DFT results

Crystal & Space group & Method & Atomic volume [Å3/atom] \\
\hline
NaV2Br6 & C2/m & r2SCAN+U+rVV10 & 27 \\
Au₂AgCu & P4/mmm, tetragonal & DFT (r2SCAN) & 16 \\